{"compound": "monoclinic yttrium digermanate (Y2Ge2O7)", "space_group": "C2/m, #12", "method": "HSE06@PBE", "computed smallest direct gap [eV]": 5.906}
{"compound": "trigonal WVS2Se2", "space_group": "P3m1, #156", "system": "+2.4% (0001) biaxial strain", "method": "LDA", "density of states within about 0.2 eV of the Fermi level [states/eV per atom]": 0.446, "spin polarisation near the Fermi level [%]": -31.85, "largest spin moment on one atom [μB]": 0.496}
{"compound": "trigonal MgCu2ZnO4", "space_group": "P3m1, #156", "method": "PBEsol", "density [g/cm³]": 5.053, "mean distance to the nearest neighbour [Å]": 1.939, "lattice constant a [Å]": 3.213, "lattice constant c [Å]": 10.32, "mean distance from the Cu site to its 4 nearest neighbours [Å]": 1.957}
{"compound": "orthorhombic CuSeS", "space_group": "Pca21, #29", "method": "PBE", "energy of formation [eV per atom]": -0.1}
{"compound": "rhombohedral nickel monoxide (NiO)", "space_group": "R-3m, #166", "system": "+3% (11-20) biaxial strain", "method": "WC", "net moment [μB per atom]": 0.0}
{"compound": "cubic cadmium(II) selenide (CdSe)", "space_group": "Fm-3m, #225", "system": "uniaxial [111] strain of +1.2%", "method": "PBEsol", "remark": "without LO-TO splitting", "top optical phonon [cm⁻¹]": 104, "lab value": "unstrained CdSe (P63mc): zone-centre TO phonon 165 cm⁻¹"}
{"compound": "rhombohedral HfZr2NbN4", "space_group": "R3m, #160", "system": "+1.5% uniaxial deformation along [0001], cell otherwise fixed", "method": "PBEsol", "mean distance to the nearest neighbour [Å]": 2.244, "shortest distance from Nb to its first shell of neighbours [Å]": 2.225, "longest distance from Nb to its first shell of neighbours [Å]": 2.255}
{"compound": "trigonal Ge3Si", "space_group": "P3m1, #156", "system": "uniaxial [0001] strain of -0.5%", "method": "PBEsol", "lowest optical phonon at the zone centre (negative if imaginary) [cm⁻¹]": 51.97}
{"compound": "hexagonal In2CuSn3", "space_group": "P63/mmc, #194", "method": "r2SCAN", "remark": "doubtful", "density of states within about 0.4 eV of the Fermi level [states/eV per atom]": 0.474}
{"compound": "cadmium dibromide (CdBr2)", "system": "two-dimensional structure", "method": "PBEsol", "remark": "without LO-TO splitting", "top optical phonon [cm⁻¹]": 180}
{"compound": "MgZnSi2O6", "space_group": "R3", "method": "SevenNet-l3i5 (machine-learned potential)", "lowest optical phonon at the zone centre (negative if imaginary) [cm⁻¹]": 152.2}
{"compound": "tetragonal Hf3NbO8", "space_group": "P-4m2, #115", "system": "-0.8% (110) biaxial strain", "method": "r2SCAN", "remark": "doubtful: the average over energy may be far from the value at the Fermi level itself, and can even change the other way", "density of states within about 0.4 eV of the Fermi level [states/eV per atom]": 0.258}